Within r2SCAN+rVV10, TiBaN2 in No. 129 is found to have a maximum acousto-optic figure of merit M2 for longitudinal waves of 22.81 10⁻¹⁵ s³/kg, a maximum n⁷p²/(ρv) for Brillouin scattering of 608.2 10⁻⁹ m² s/kg, a pressure coefficient of the mean refractive index of 7.10 10⁻³ per GPa and a highest photoelastic stress coefficient of 14.6 per TPa.